Task: estimate the LDA result for a (010)-oriented AgTlS surface (Pnma, orthorhombic) (8.7 Å thick film).
Answer: VBM depth below vacuum 5.3 eV

Q: What does HSE06 give for a (100)-oriented Sr2Ca2SbBiO surface (I4mm, tetragonal) (4.8 Å thick film)?
A: The VBM depth below vacuum is 3.2 eV.

Q: What does N12-SX give for a (11-20)-oriented Rb2HfF6 surface (P-3m1, trigonal) (12.2 Å thick film)?
A: The VBM depth below vacuum is 9.7 eV.

Task: estimate the r²SCAN result for a sheet of Sn5S6Se4.
Answer: VBM depth below vacuum 6.5 eV

Q: What does r²SCAN give for a (010)-oriented Al3BNP3 surface (Cm, monoclinic) (7.0 Å thick film)?
A: The VBM depth below vacuum is 5.6 eV.

Q: What does r²SCAN give for a (101)-oriented MgGa2Te4 surface (I-42m, tetragonal) (10.7 Å thick film)?
A: The VBM depth below vacuum is 5.6 eV.

Task: estimate the WC result for a (100)-oriented HfO2 surface (P42/nmc, tetragonal) (3.6 Å thick film) (remark: doubtful: the cells may differ in a second way, such as a distortion that only some of them made, so their differences needn't come from the stated change).
Answer: VBM depth below vacuum 6.2 eV

Task: estimate the HSEsol result for a (11-20)-oriented CsGeSbBr6 surface (P312, trigonal) (7.2 Å thick film).
Answer: VBM depth below vacuum 6.8 eV